Calculated properties

r²SCAN+rVV10 run on one Ti atom on free-standing monolayer 1T-PtS2 with one S vacancy in the upper face, where it lands from below finished: QTAIM charge of Ti = 1.44 e, Hirshfeld spin moment of Ti = 1.38 Bohr magnetons, total magnetic moment = 4 Bohr magnetons, minimum Ti–S separation = 2.29 Å, minimum Ti–Pt separation = 2.94 Å
transition-state theory on HSE06-D3(BJ)//r²SCAN+rVV10 with a ωB97M-V cluster correction run on otherwise H-passivated Si(110) surface, reaction SiH2Cl2(g) → SiH2Cl* + Cl* (dissociative adsorption) at two bonded surface atoms (bare Si and bare Si), lateral cell area of 1.25 nm² (remark: r2SCAN+rVV10 missed its lab check on barriers) finished: lg(r/s⁻¹) per free surface site, gas → TS, 1 Torr, 400 °C = 3.3, lg(r/s⁻¹) per free surface site, gas → TS, 1 Torr, 600 °C = 2.8, lg(r/s⁻¹) per free surface site, gas → TS, 1 Torr, 800 °C = 2.6, lg(r/s⁻¹) per free surface site, gas → TS, 1 Torr, 1000 °C = 2.4, log10 of the rate constant in s⁻¹ from the adsorbed state at 400 °C = 11.0, log10 of the rate constant in s⁻¹ from the adsorbed state at 600 °C = 11.2